Calculated properties

Q: What does PET-MAD-S 1.6 (machine-learned potential) give for PdIr4Hf5 (space group P4/mmm)?
A: The volume is 17.4 Å³ per atom.